Formula	Space group	System	Theory	Result
CoNi3	R-3m	-	MACE-MPA-0 (machine-learned potential)	formation energy per atom 0.00 eV/atom
Ag3SiF7	Cm	under biaxial strain of +4.5% in the (100) plane, other dimensions fixed	DD-r2SCANH+SOC	computed minimum direct band gap 5.584 eV
Rb3CuI2	Immm	+0.5% biaxial strain in the (001) plane	GGA-PBEsol	lowest Γ-point phonon frequency excluding acoustic modes (imaginary reported as negative) 34.18 cm^-1
CdN6	C2	-	PET-MAD-S 1.6 (machine-learned potential)	highest zone-center phonon frequency of the computed cell 2169 cm^-1